[r2SCAN+rVV10] α-cristobalite SiO2(101) with 4.9 single silanols per nm², gain peak (mostly the antisymmetric deformation of CH3 bonded to O) in the infrared difference spectrum (after less before, reacting groups only, field normal to the surface, 20 cm-1 line width) of the step O-H* + Hf(MeCp)2Me(OMe) → O-Hf(MeCp)2(OMe)* + CH4, 1.6 nm² cell (remark: such values missed their lab check in r2SCAN+rVV10; the product may have lower forms): harmonic frequency ω = 1491 1/cm
[r2SCAN] diamond cubic silicon (space group Fd-3m), hydrogen–nitrogen complex (H_{i}–N_{i}), charge 0, C1 symmetry, local vibrational mode: the highest of 4, mainly a stretch of N-H (remark: the structure may be metastable in r2SCAN): harmonic frequency ω = 3381 1/cm, ω_harm (64-site cell, 1 k-point) = 3405 1/cm, harmonic vibrational frequency of the deuterated defect (H → D) = 2469 1/cm, ν̃_harm (¹⁴N → ¹⁵N at the defect's N) = 3374 1/cm
[r2SCAN] 4H-silicon carbide, arsenic–carbon complex (As_{Si}–C_{Si}), 4H polytype, charge +1, C1 symmetry, local vibrational mode: the 5th highest of 6 found about its light atoms, mainly a stretch of C-C, in a phonon gap (remark: its lab check passed, but had no case like this; the defect has a further local mode, which wasn't calculated): harmonic frequency ω = 690 1/cm, vibrational frequency in the harmonic approximation with the defect's C labelled as ¹³C rather than ¹²C = 687 1/cm, harmonic vibrational frequency with carbon-13 substituted for carbon-12 at a neighboring site 1.69 Å from the defect's carbon atom = 678 1/cm
[RPBE at r2SCAN's lattice] alpha-alumina, carbon–nitrogen complex (C_{Al}–N_{O}), charge -2, C1 symmetry, local vibrational mode: the only one, mainly a stretch of C-N (remark: its lab check passed, but had no case like this): harmonic frequency ω = 1694 1/cm